A neutral zinc vacancy defect (VZn) (site 2 of 2) in a sheet of Zn$_2$In$_2$S$_5$ (36-atom cell, from the pure elements) was studied in r²SCAN, where its defect formation energy equals 1.07 eV.
Within GGA-PBEsol, a neutral H interstitial in Cs2ZrO3 in Cmcm (36-atom cell, from the pure elements) (remark: doubtful) is found to have a defect formation energy of 1.90 eV.
A neutral Mn vacancy in MnIr7 in I4/mmm (32-atom cell, Ir-rich) was studied in r2SCAN+rVV10 (remark: doubtful: it includes the strain energy of another functional's geometry), where its defect formation energy equals 1.98 eV.
Within vdW-DF-C09, a neutral N vacancy (site 2 of 3) in ScAl5N6 in P-4m2 (48-atom cell, from the pure elements) (remark: doubtful: it includes the strain energy of another functional's geometry) is found to have a defect formation energy of 5.95 eV.
Within HSE, a neutral scandium vacancy defect (VSc) in ScTeS in Cmcm (36-atom cell, from the pure elements) (remark: doubtful: it includes the strain energy of another functional's geometry) is found to have a defect formation energy of 4.05 eV.
A neutral silver vacancy defect (VAg) in AgIn$_3$As$_2$Se$_2$ in P-4m2 (32-atom cell, from the pure elements) was studied in optB86b-vdW (remark: doubtful: it includes the strain energy of another functional's geometry), where its defect formation energy equals 0.57 eV.
A neutral silicon vacancy defect (VSi) in TaIrSi in Pnma (24-atom cell, from the pure elements) was studied in HSE (remark: doubtful: it includes the strain energy of another functional's geometry), where its defect formation energy equals 4.01 eV.
A neutral aluminum vacancy defect (VAl) in Ir$_7$Al in Fm-3m (32-atom cell, Al-rich) was studied in GGA-PBEsol (remark: doubtful), where its defect formation energy equals 3.40 eV.
Within GGA-PBEsol, a neutral aluminum vacancy defect (VAl) (site 1 of 3) in Y$_2$Pt$_3$AuAl$_4$ in P-4m2 (30-atom cell, from the pure elements) is found to have a defect formation energy of 2.56 eV.
Within PBEsol+D3, a neutral H interstitial in InAs in P42/mnm (32-atom cell, In-rich) (remark: doubtful: it includes the strain energy of another functional's geometry) is found to have a defect formation energy of 0.83 eV.
A neutral Sn vacancy (next to 3 Cu) in Sr3CuSn3 in P-1 (28-atom cell, from the pure elements) was studied in PET-OMAD-S (machine-learned potential), where its defect formation energy equals 1.76 eV.
Within HSE, a neutral magnesium vacancy defect (VMg) (site 2 of 2) in Mg$_2$CdTeO$_6$ in R3 (40-atom cell, from the pure elements) (remark: doubtful: it includes the strain energy of another functional's geometry) is found to have a defect formation energy of 10.65 eV.
Within r2SCAN+rVV10, a neutral oxygen vacancy defect (VO) (site 2 of 5) in H$_4$MnPO$_5$F in P-1 (24-atom cell, from the pure elements) is found to have a defect formation energy of 4.74 eV.
Within MACE-MPA-0 (machine-learned potential), a neutral magnesium antisite on the scandium site (MgSc) (site 1 of 2) in Mg$_3$Sc$_6$O in R-3m (40-atom cell, from the pure elements) is found to have a defect formation energy of 0.23 eV.
Within SevenNet-l3i5 (machine-learned potential), a neutral native palladium interstitial ($\mathrm{Pd_{i}}$) in Ti$_2$PdN in P6$_3$/mmc (32-atom cell, from the pure elements) is found to have a defect formation energy of 4.42 eV.
A neutral aluminum antisite on the germanium site (AlGe) in Ca$_3$ZnAl$_3$Ge$_2$ in P-62m (27-atom cell, from the pure elements) was studied in WC (remark: doubtful: it includes the strain energy of another functional's geometry), where its defect formation energy equals 1.11 eV.
A neutral Cu-on-Ir antisite (site 1 of 2) in Zr2CrIr2CuAl2 in P-4m2 (32-atom cell, from the pure elements) was studied in r²SCAN, where its defect formation energy equals 2.10 eV.
A neutral vanadium vacancy defect ($\mathrm{Va_{V}}$) (next to 5 C and 1 N) in Ti$_4$V$_2$C$_3$N$_3$ in P4mm (48-atom cell, from the pure elements) was studied in GGA-PBEsol, where its defect formation energy equals 5.34 eV.
Within DFT-LDA, a neutral nitrogen vacancy defect (VN) in La$_2$YGaN in P4/mmm (30-atom cell, from the pure elements) (remark: doubtful: it includes the strain energy of another functional's geometry) is found to have a defect formation energy of 4.44 eV.
Within GGA-PBEsol, a neutral magnesium vacancy defect (VMg) (next to 10 Mg and 2 Zn) in Mg$_{14}$ZnSi in P-6m2 (32-atom cell, from the pure elements) (remark: doubtful) is found to have a defect formation energy of 0.74 eV.
Within GGA-PBEsol, a neutral sodium antisite on the thallium site (NaTl) in Na$_2$LiTlCl$_6$ in R3 (40-atom cell, from the pure elements) is found to have a defect formation energy of 1.46 eV.
Within MACE-MPA-0 (machine-learned potential), a neutral gallium vacancy defect (VGa) in ScGaN$_2$ in R-3m (28-atom cell, from the pure elements) is found to have a defect formation energy of 2.16 eV.
Within GGA-PBEsol, a neutral indium vacancy defect (VIn) in InGaTe$_3$ in P1 (30-atom cell, from the pure elements) is found to have a defect formation energy of 1.46 eV.
A neutral Ba vacancy (site 2 of 2) in Ba2SrPbSe4 in P2/m (32-atom cell, from the pure elements) was studied in SOGGA (remark: doubtful: it includes the strain energy of another functional's geometry), where its defect formation energy equals 6.73 eV.
Within GGA-PBEsol, a neutral nickel antisite on the bromine site (NiBr) in FrNiBr$_3$ in P6$_3$/mmc (30-atom cell, from the pure elements) is found to have a defect formation energy of 4.26 eV.
A neutral boron vacancy defect (VB) in BaPd$_4$B in Pnma (24-atom cell, from the pure elements) was studied in r²SCAN, where its defect formation energy equals 1.35 eV.
A neutral niobium antisite on the iridium site (NbIr) (next to 11 Ir and 1 Nb) in NbIr$_8$ in I4/mmm (27-atom cell, Nb-rich) was studied in GGA-PBEsol, where its defect formation energy equals -1.36 eV.
Within HSE, a neutral molybdenum vacancy defect ($\mathrm{Va_{Mo}}$) (next to 2 Mo and 6 V) in V$_3$Mo$_5$ in Im-3m (32-atom cell, Mo-rich) (remark: doubtful: it includes the strain energy of another functional's geometry) is found to have a defect formation energy of 4.32 eV.
Within PET-OMat-S (machine-learned potential), a neutral Cu interstitial in In5N2PAs2 in Cm (30-atom cell, from the pure elements) is found to have a defect formation energy of 0.38 eV.
A neutral nickel vacancy defect (VNi) (site 4 of 4) in RhNi$_4$CuAl$_6$ in Amm2 (24-atom cell, from the pure elements) was studied in rVV10 (remark: doubtful: it includes the strain energy of another functional's geometry), where its defect formation energy equals 1.15 eV.
Within GGA-PBEsol, a neutral gold vacancy defect (VAu) in AgAuS$_2$ in C2/m (36-atom cell, from the pure elements) (remark: doubtful: it relaxed to a cell whose proportions differ from the given one's by over 8%) is found to have a defect formation energy of 1.50 eV.
Within GGA-PBEsol, a neutral scandium antisite on the gallium site (ScGa) (site 1 of 3) in Sc$_4$Ga$_3$Ge in Pmm2 (32-atom cell, from the pure elements) is found to have a defect formation energy of 2.32 eV.